{"formula": "HfS₂", "case": "sheet", "xc": "DFT-LDA", "electron affinity [eV]": 5.5}
{"formula": "KTlI2", "sg": "R-3m", "case": "at 6 GPa", "xc": "GGA-PBEsol", "volume [Å³ per atom]": 33}
{"formula": "LaSiNbO₆", "sg": "P3̄1c", "xc": "GGA-PBEsol", "shear modulus (Hill average) [GPa]": 61.34, "Young's modulus (Hill average) [GPa]": 163.3, "elastic constant C11 [GPa]": 302.0, "elastic constant C12 [GPa]": 148.2, "elastic constant C13 [GPa]": 102.7}
{"formula": "TlYbSe2", "sg": "P63/mmc", "xc": "PET-OMat-S (machine-learned potential)", "shear modulus (Hill average) [GPa]": 21.96, "Young's modulus (Hill average) [GPa]": 55.62, "elastic constant C11 [GPa]": 70.23, "elastic constant C12 [GPa]": 23.62, "elastic constant C13 [GPa]": 24.57, "elastic constant C33 [GPa]": 71.21}